{"formula": "amorphous InGaZnO4 (cooled at 3 K/ps)", "case": "Zn atom (bonded to 4 O; 3.65 Å from the defect) at an O vacancy holding one H (charge -1; as H on metal; the missing O was bonded to 2 Ga and 1 Zn; nearest metals Zn at 1.4 Å, Ga at 1.4 Å, Ga at 2.0 Å, Zn at 3.4 Å and Zn at 3.7 Å)", "xc": "DFT (r2SCAN)", "remark": "not checked against measurements; a learned potential made the glass; it may ionize in a larger cell; metals trap two of the electrons, and in HSE06 such forms are almost never as stable as charge +1; without the cell's charged background, about 0.2 eV higher per unit of positive charge; with the core hole its sign may differ", "initial-state Zn 1s binding energy relative to the average for zinc in the defect-free film [eV]": 0.16, "initial-state Zn 1s core-level binding energy shift relative to the same atom in the defect-free structure [eV]": 0.17}